DFT results

According to r2SCAN+rVV10, Sn-alloyed RP Sr5Ti4O13 (1 Ti → Sn per 2 f.u.) (zero-stress geometry, space group C2, axes taken from the ideal Ruddlesden-Popper cell, a ≤ b) (remark: not checked against measurements; functionals disagree on whether it's polar; includes local shifts around the defects) has a polar displacement parallel to a averaged over titanium sites of 0.000 angstrom, a mean Ti polar displacement ⟨u_b⟩ of 0.000 angstrom, an average c-axis polar displacement of titanium atoms of 0.002 angstrom and an ionic polarization calculated from formal charges of 0.5 μC cm⁻². At the DFT (PBEsol) level, anatase TiO2 co-doped with 1 Gd and 1 Ta on Ti sites per 16 formula units (lowest in energy of the arrangements tried, cell shape and volume relaxed, space group P1, parent anatase cell axes with a ≤ b) (remark: not checked against measurements; includes local shifts around the defects) shows a polar displacement parallel to a averaged over titanium sites of 0.016 angstrom, a mean Ti polar displacement ⟨u_b⟩ of 0.009 angstrom and an average c-axis polar displacement of titanium atoms of 0.007 angstrom. According to r2SCAN+rVV10, anatase TiO2 with 2 Ga for Ti and 1 O vacancy in 24 formula units (lowest arrangement found, stress-free, space group Pm, the ideal anatase cell's axes a ≤ b) (remark: not checked against measurements; an anion lies between two sites, so this means little; includes local shifts around the defects) has a polar displacement parallel to a averaged over titanium sites of 0.000 angstrom, a mean Ti polar displacement ⟨u_b⟩ of 0.026 angstrom, an average c-axis polar displacement of titanium atoms of 0.018 angstrom and an ionic polarization calculated from formal charges of 5.6 μC cm⁻². At the DFT (PBEsol) level, perovskite-type CaTiO3 in which strontium replaces 1 of the calcium atoms and hafnium replaces 1 of the titanium atoms in 8 formula units (stress-free P1 structure, one SQS configuration, axes of the pseudocubic cell with a ≤ b ≤ c) (remark: not checked against measurements; the perovskite cell's tilts and polarity may come from its cation order; includes local shifts around the defects) shows a polar displacement parallel to a averaged over titanium sites of 0.001 angstrom, a mean Ti polar displacement ⟨u_b⟩ of 0.056 angstrom and an average c-axis polar displacement of titanium atoms of 0.056 angstrom. At the r2SCAN+rVV10 level, a (100) TiO2/SiO2 SL (anatase) (2 and 1 cation planes in turn, stress-free, space group P1, the ideal anatase cell's axes) (remark: not checked against measurements) shows a polar displacement parallel to a averaged over titanium sites of 0.009 angstrom, a mean Ti polar displacement ⟨u_b⟩ of 0.018 angstrom, an average c-axis polar displacement of titanium atoms of 0.005 angstrom and an ionic polarization calculated from formal charges of 14.9 μC cm⁻². At the r2SCAN+rVV10 level, a (111) superlattice of perovskite BaTiO3 and CaTiO3 (3 and 1 cation planes in turn, stress-free, space group P1, pseudocubic axes a ≤ b ≤ c) (remark: not checked against measurements) shows a polar displacement parallel to a averaged over titanium sites of 0.013 angstrom, a mean Ti polar displacement ⟨u_b⟩ of 0.040 angstrom and an average c-axis polar displacement of titanium atoms of 0.186 angstrom. According to r2SCAN+rVV10, rutile TiO2 with 1 Lu for Ti and 1 interstitial H in 16 formula units (lowest arrangement found, stress-free, space group P1, the ideal rutile cell's axes a ≤ b) (remark: not checked against measurements; the rutile cell can't hold a distortion that may lower it; undoped rutile TiO2 comes out much too soft; includes local shifts around the defects) has a polar displacement parallel to a averaged over titanium sites of 0.021 angstrom, a mean Ti polar displacement ⟨u_b⟩ of 0.012 angstrom and an average c-axis polar displacement of titanium atoms of 0.021 angstrom. At the r2SCAN+rVV10 level, perovskite BaTiO3:Ga,Ta (1 Ga_Ti + 1 Ta_Ti per 8 f.u.) (minimum-energy configuration among those sampled, fully optimized, Cm symmetry, a ≤ b ≤ c in pseudocubic notation) (remark: not checked against measurements; includes local shifts around the defects) shows a polar displacement parallel to a averaged over titanium sites of 0.062 angstrom, a mean Ti polar displacement ⟨u_b⟩ of 0.062 angstrom and an average c-axis polar displacement of titanium atoms of 0.122 angstrom.